According to DFT (r2SCAN), Ti2Re in P-3m1 has a formation energy of -0.34 eV per atom. According to r²SCAN+rVV10, InSb2Te in P-3m1 has a formation energy of -0.19 eV per atom.